First-principles data

Compound & System & Method & Remark & Electrostatic potential step (vacuum above minus below) [mV] \\
\hline
a parallel bilayer of BN in Ab Bc stacking & at +1% biaxial strain, sites lettered from the bottom, anions in capitals & HSE06-D3(BJ) on r2SCAN+rVV10 geometries & not checked against measurements & 114.9 \\